Q: What does r2SCAN give for Ru substituting for Sc at the Σ11 (113)[1-10] symmetric tilt grain boundary in L12 Al3Sc (0.9 solute atoms per nm²)?
A: The nearest-neighbor Ru-Al distance (shortest) is 2.50 Å, the nearest-neighbor Ru-Sc distance (shortest) is 3.03 Å, the Bader-analysis charge state of the ruthenium solute (negative = electrons gained) is -3.13 e and the Δδ$_{n}$ (normal expansion, relative to clean GB) is -0.07 Å.